Computed values

- (2×2) phase of fcc-site O on Ir(111) at 1/4 ML coverage, Ir atom (bonded to 5 C, and to O and 3 Ir of the surface) of intact adsorbed (1,3-cyclohexadiene)(methylcyclopentadienyl)iridium, coverage 0.98 per nm²: r2SCAN on r2SCAN+rVV10 geometries (remark: partly dissociated, with a bond stretched by over 18%; a bond of the surface opens) net Bader charge of the iridium atom in the ground state 0.55 e, final-state Bader charge of Ir, including the core-hole charge 0.37 e, adsorbate Bader electron gain in the core-hole state (overstates charge transfer) 1.00